DFT results

orthorhombic NaIn₃S₅ (sodium indium sulfide) in #55
functional: r2SCAN
E_form: -0.9 eV atom⁻¹

trigonal WMo₃Te₄Se₄ in #156
functional: r2SCAN+rVV10
average electron effective mass: 0.71 m_e

FeRh4Zn2In in P4/mmm
functional: r2SCAN
E_form: -0.4 eV atom⁻¹

C17H9Cl2NO3Pb in P-1
functional: r2SCAN+rVV10 shifted to the HSE06 gap
theoretical E_onset − Eg: 0.01 eV
direct optical absorption onset E_onset at 10 μm⁻¹: 2.32 eV
linear absorption coefficient (direct transitions, 589 nm): 0.00 per μm
theoretical maximum power conversion efficiency of a 0.5 μm thick solar cell from direct absorption: 16.8 %

monoclinic BaYCuTe₃ (barium yttrium copper telluride) in #11
functional: r2SCAN+rVV10
elastic modulus c44: 19.0 GPa
elastic modulus c55: 17.2 GPa
elastic modulus c66: 33.7 GPa
elastic modulus c15: -2.0 GPa
elastic modulus c25: -2.5 GPa
elastic modulus c35: 1.3 GPa

Rb2NdYS4 in P2/m
functional: r2SCAN+rVV10
minimum Y–S interatomic distance: 2.77 Å
minimum Nd–S interatomic distance: 2.84 Å
minimum Rb–S interatomic distance: 3.29 Å

KCoVCl6 in C2
functional: r2SCAN+U+rVV10
Js: 0.050 T

PrPS in Pnma
functional: r2SCAN
shear modulus G: 47.4 GPa
Young's modulus E: 118 GPa
ν: 0.25
density: 4.99 g cm⁻³
bulk modulus B: 77.7 GPa
universal anisotropic index: 0.37

tetragonal LaIrCuSi₂ (lanthanum iridium copper silicide) in #119
functional: r2SCAN
average partial charge on lanthanum by Bader partitioning: 1.54 e
average partial charge on iridium by Bader partitioning: -1.65 e
average partial charge on copper by Bader partitioning: -0.11 e
average partial charge on silicon by Bader partitioning: 0.11 e

C22H42N4NiO6 in P-1
functional: r2SCAN+rVV10
2p-projected electron count per N site in the occupied bands: 3.7
occupied N 2p band center relative to the valence band maximum: -6.03 eV
1s-projected electron count per H site in the occupied bands: 0.6
occupied H 1s band center relative to the valence band maximum: -6.26 eV
3d-projected electron count per Ni site in the occupied bands: 8.3
occupied Ni 3d band center relative to the valence band maximum: -1.88 eV

monoclinic KTlSiTe₂S in #12
functional: r2SCAN+rVV10
energy separation ΔE to the next valence band: 0.04 eV

trigonal Y₂H₂TeSe in #164
functional: r2SCAN
Bader volume averaged over Y sites: 14.6 Å³
Bader volume averaged over H sites: 8.2 Å³
Bader volume averaged over Te sites: 34.4 Å³
Bader volume averaged over Se sites: 29.2 Å³

orthorhombic K₂MnS₃ (potassium manganese sulfide) in #63
functional: r2SCAN+rVV10
plasma energy ħω_p: 0.79 eV
RMS Fermi velocity: 3.22 ×10⁵ m/s
ρλ: 294 ×10⁻¹⁶ Ω m²
lowest Drude plasma frequency: 0.06 eV
maximum plasma frequency: 1.33 eV
best-axis ρλ: 105 ×10⁻¹⁶ Ω m²

NbMo3Ga2C2 in P3m1
functional: r2SCAN
colour parameter L*: 74
CIELAB a*: 5
b* (CIELAB color): -3
chroma C*: 6

Mg2RhPd in P4/mmm
functional: r2SCAN
400–700 nm absorption cross section per volume of a sphere in water in the small-particle limit: 23 μm²/μm³
700–1350 nm absorption cross section per volume of a sphere in water in the small-particle limit: 5.3 μm²/μm³

orthorhombic Pb₂In₂Si₂O₉ in #33
functional: r2SCAN
energy above the convex hull: 0.0 meV/atom
cohesive energy: 5.23 eV atom⁻¹
density: 6.52 g cm⁻³
heat of formation with spin-orbit effects included: -2.168 eV atom⁻¹